With PBEsol+DMFT, we obtain for AlRh2Ni (P4/mmm) a largest lasting moment of a d shell in the paramagnet of 0.258 μB, a largest instantaneous moment of a d shell of 1.178 μB and a mass enhancement of the quasiparticles of 1.465.
With PET-OMat-S (machine-learned potential), we obtain for MgZnTe2 (R3m) (-0.75% biaxial strain in the (0001) plane) a volume of 31.7 Å³ per atom.
Calculations on LaNi3Si (No. 99) with MACE-MPA-0 (machine-learned potential) (remark: without LO-TO splitting) yield a top optical phonon of 355 cm⁻¹.
Calculations on Ca4SeTe3 (No. 65) with CAM-B3LYP yield a volume of 31.2 Å³ per atom.